Simulation summary

DFT-r2SCAN gives a (001)-oriented surface of B11 AgZr (6.5 Å thick film) an E$_{vac}$ − E$_F$ of 3.96 eV.
In the lab, CuO (tenorite, C2/c) shows a work function of 5.3 eV. DFT-PBE predicts that the (101) surface of CuO in P42/mmc (10.0 Å film) has an E$_{vac}$ − E$_F$ of 5.40 eV.
DFT (LDA) gives an atomically thin sheet of monoclinic ordered Zr$_{0.5}$Ti$_{0.5}$Se$_2$ in P2/m (thickness of 4 layers) an E$_{vac}$ − E$_F$ of 5.63 eV.
DFT-PBE gives a (11$\bar{2}$0)-oriented surface of trigonal C$_2$Si$_2$SnTa in P3m1 (7.8 Å thick film) an E$_{vac}$ − E$_F$ of 4.41 eV.
DFT-r2SCAN predicts that a (11$\bar{2}$0)-oriented surface of hexagonal ordered Hf$_{0.25}$Zr$_{0.75}$ in P$\bar{6}$m2 (9.5 Å thick film) has an E$_{vac}$ − E$_F$ of 3.15 eV.
optB88-vdW predicts that an atomically thin sheet of rhombohedral InSbTe$_3$ in R3m (thickness of 2 layers) has an E$_{vac}$ − E$_F$ of 4.74 eV.
DFT-PBEsol gives a (010)-oriented surface of orthorhombic Si$_4$TaTi in Amm2 (5.3 Å thick film) an E$_{vac}$ − E$_F$ of 4.68 eV.
DFT-r2SCAN predicts that the (100) surface of CoNi2Si6 in I4/mmm (5.7 Å film) has an E$_{vac}$ − E$_F$ of 5.09 eV.